First-principles data

At the DD-PBE0 on HSE06 geometries level, a Hf_i center in diamond cubic silicon (charge 0, spin 1, about C3v symmetry, nucleus: Si with 4 Si at 2.32 to 2.49 Å and 1 Hf at 2.47 Å, 2.47 Å from the atom with the most spin) (remark: the ground state is unsure; sensitive to the k-mesh; the isotropic part lacks core polarization) shows an isotropic ²⁹Si hyperfine parameter A_iso of 5.22 MHz and a b(²⁹Si) (A∥ = a + 2b) of -0.20 MHz.
At the DD-PBE0 on HSE06 geometries level, a nearest-neighbor Al_Si–As_Si pair in alpha-quartz silica (P3221) (charge +1, spin 1/2, about C1 symmetry, nucleus: Si with 4 O at 1.59 to 1.68 Å, 1.68 Å from the atom with the most spin) (remark: HSE06, which gave the structure, may spread the hole too far; the isotropic part lacks core polarization) shows an isotropic ²⁹Si hyperfine parameter A_iso of 33.2 MHz and a b(²⁹Si) (A∥ = a + 2b) of -0.83 MHz.
According to HSE06 hybrid DFT, a nearest-neighbor O_i–O_i pair in 4H-silicon carbide (4H polytype, charge +1, spin 1/2, about Cs symmetry, nucleus: Si with 4 C at 1.81 to 1.89 Å, 1.81 Å from the atom with the most spin, mean of 2 alike) (remark: this charge is never the stable one; the isotropic part lacks core polarization) has an isotropic ²⁹Si hyperfine parameter A_iso of 25.6 MHz and a b(²⁹Si) (A∥ = a + 2b) of 1.08 MHz.
At the PBEsol on HSE06 geometries level, a nearest-neighbor B_Si–C_Si pair in β-silicon nitride (charge +1, spin 1, about Cs symmetry, nucleus: Si with 4 N at 1.73 to 1.75 Å, 3.15 Å from the atom with the most spin, mean of 2 alike) (remark: the isotropic part lacks core polarization) shows an isotropic ²⁹Si hyperfine parameter A_iso of 3.33 MHz and a b(²⁹Si) (A∥ = a + 2b) of -0.48 MHz.
According to HSE06 hybrid DFT, P on Ge's site next to a vacancy of Si in zinc-blende SiGe (F-43m) (an ordered alloy, charge -1, spin 1, about C3v symmetry, nucleus: Si with 4 Ge at 2.40 to 2.43 Å, 2.43 Å from the atom with the most spin, mean of 6 alike) (remark: the ground state is unsure; the isotropic part lacks core polarization) has an isotropic ²⁹Si hyperfine parameter A_iso of -16.8 MHz and a b(²⁹Si) (A∥ = a + 2b) of -3.21 MHz.